Calculated properties

When triclinic La2Ge3 in #2 is calculated with r2SCAN meta-GGA, the ΔHf is -0.86 eV per atom.
When monoclinic Ca2Cu2Si in #15 is calculated with r2SCAN meta-GGA, the net magnetic moment μ is 0.00 μB/atom.
We ran HSE06 hybrid DFT on In2SiS in I-42d and found that its V/N is 27.2 Å^3/atom.
When BaNiSi2 in Pmmn is calculated with r2SCAN meta-GGA, the elastic shear modulus is 31 GPa and the E-modulus is 81 GPa.
We ran r²SCAN+rVV10 on Ag2HgGeSe2S2 in C2 and found that its calculated direct gap Eg^dir is 0.59 eV.
We ran r2SCAN meta-GGA on tetragonal Ga2SnS in #122 and found that its V/N is 25.0 Å^3/atom.
When triclinic SrAg8Cd3Zn12Ga8S32 in #1 is calculated with r²SCANh, the V/N is 21.5 Å^3/atom.
We ran r2SCAN meta-GGA on the (1 1 0) face of orthorhombic TiCu3Zn in #63 and found that its surface energy σ is 1.79 J/m2.
When orthorhombic VW in #65 is calculated with r2SCAN meta-GGA, the calculated band-gap energy is 0.00 eV.
We ran DFT (PBEsol) on orthorhombic Nb4GaC2 in #63 and found that its elastic shear modulus is 109 GPa and its E-modulus is 283 GPa.
When triclinic SrHgAs2O7 in #2 is calculated with r2SCAN meta-GGA, the V/N is 14.1 Å^3/atom.
We ran r2SCAN meta-GGA on ScMgNi in P-62m and found that its elastic shear modulus is 18 GPa and its E-modulus is 52 GPa.
When the (1 0 1) face of orthorhombic La2Rh3Al5 in #72 is calculated with r2SCAN meta-GGA, the surface energy σ is 1.26 J/m2.
When cubic ordered GaSb0.25As0.75 in #215 is calculated with DD-RSH-CAM with spin-orbit coupling, the calculated difference between the lowest direct and fundamental band gaps (E_dir − Eg) in DD-RSH-CAM is 0.00 eV.
When cubic La31Ti in #221 is calculated with r2SCAN meta-GGA, the net magnetic moment μ is 0.00 μB/atom.
When the (0 1 1) face of orthorhombic Gd2Co2AlC in #71 is calculated with r2SCAN meta-GGA (remark: on (011), next to Co and Gd), the r²SCAN co-adsorption energy of adjacent N2 fragments is -2.92 eV.